Formula  Symmetry  Case  Theory  Result
La$_{3}$PS$_{2}$  Immm  -  DFT (PBEsol)  density of states within about 0.2 eV of the Fermi level 0.431 states/eV per atom; shear modulus (Hill average) 46.36 GPa; Young's modulus (Hill average) 117.8 GPa; Poisson's ratio (Hill average) 0.271; longitudinal speed of sound in a polycrystal 5.126 km/s; transverse speed of sound in a polycrystal 2.873 km/s
LiTe2S  Cm  -  HISS  density of states within about 0.2 eV of the Fermi level 0.269 states/eV per atom; mean Fermi velocity 4.278 10⁵ m/s
ZrHf3C4  Cmmm  on the lattice of ZrTa3C4  hybrid DFT (HSE06)  density of states within about 0.2 eV of the Fermi level 0.095 states/eV per atom
ZrGaAl  P4/nmm  -  DFT (PBEsol)  density of states within about 0.2 eV of the Fermi level 0.415 states/eV per atom; shear modulus (Hill average) 61.58 GPa; Young's modulus (Hill average) 156.6 GPa; elastic constant C11 191.2 GPa; elastic constant C12 107.9 GPa; elastic constant C13 49.89 GPa